Within r2SCAN+SOC, a neutral S vacancy (VS) (next to 2 Ta and 1 Zr) in a sheet of Zr2TaS6 (zirconium tantalum sulfide) (cell size N_atoms = 27) (remark: doubtful) is found to have a near-Fermi-level density of states (DOS, window half-width ≈ 0.4 eV) of 0.330 states/eV per atom.
Within DFT (PBEsol), Fe replacing Al (FeAl) in intermetallic Y3RhIn2Al3 (P31m) (1 out of 9) is found to have a near-Fermi-level density of states (DOS, window half-width ≈ 0.4 eV) of 0.557 states/eV per atom, a spin polarization around the Fermi energy of -9.63 %, a net magnetic moment of the simulation cell (spin only) of 3.112 μB and a highest spin moment of any atom of 2.744 μB.
Ag replacing Mg (AgMg) in Mg2Rh5ZnB2 (magnesium rhodium zinc boride) (P4/mbm) (1 out of 8) was studied in r2SCAN+SOC, where its near-Fermi-level density of states (DOS, window half-width ≈ 0.4 eV) equals 0.336 states/eV per atom.
Pt replacing Pd (PtPd) (9-fold site) in intermetallic CaPd4Al6 (P-6m2) (1 out of 12) was studied in M06-SX, where its near-Fermi-level density of states (DOS, window half-width ≈ 0.4 eV) equals 0.249 states/eV per atom.
Within rMS-RPBEl, Pb replacing Ga (PbGa) in intermetallic LaGa3 (P6_3/mmc) (1 out of 18) is found to have a near-Fermi-level density of states (DOS, window half-width ≈ 0.4 eV) of 0.301 states/eV per atom.
η-Ti4Cu2O was studied in AM05, where its near-Fermi-level density of states (DOS, window half-width ≈ 0.4 eV) equals 0.970 states/eV per atom, its spin polarization around the Fermi energy equals -2.25 % and its highest spin moment of any atom equals 0.115 μB.
Within HSE06 hybrid DFT, intermetallic Y3Ni6Al2 (Im-3m) is found to have a near-Fermi-level density of states (DOS, window half-width ≈ 0.4 eV) of 0.422 states/eV per atom.
Nb substituting for Ta in TaMo2CrN2 (P4mm) (1 in 4) was studied in r2SCAN meta-GGA (remark: doubtful), where its near-Fermi-level density of states (DOS, window half-width ≈ 0.4 eV) equals 0.378 states/eV per atom, its spin polarization around the Fermi energy equals 16.42 %, its net magnetic moment of the simulation cell (spin only) equals 7.696 μB and its highest spin moment of any atom equals 2.480 μB.
Rh replacing Co (RhCo) in intermetallic Fe2CoPt2Ni3 (P4mm) (1 out of 4) was studied in DFT (PBEsol), where its near-Fermi-level density of states (DOS, window half-width ≈ 0.4 eV) equals 0.924 states/eV per atom, its spin polarization around the Fermi energy equals -47.75 %, its net magnetic moment of the simulation cell (spin only) equals 39.76 μB and its highest spin moment of any atom equals 2.979 μB.
Within vdW-DF2, a neutral Pt interstitial in HfTa2Pt2S10 (P-1) (30-atom cell) is found to have a near-Fermi-level density of states (DOS, window half-width ≈ 0.4 eV) of 0.316 states/eV per atom.
Within r2SCAN meta-GGA, Zr2NiGeSi (C2/m) is found to have a near-Fermi-level density of states (DOS, window half-width ≈ 0.4 eV) of 0.509 states/eV per atom.
Within vdW-DF-C09, 4Hb-tantalum disulphide is found to have a near-Fermi-level density of states (DOS, window half-width ≈ 0.4 eV) of 0.527 states/eV per atom.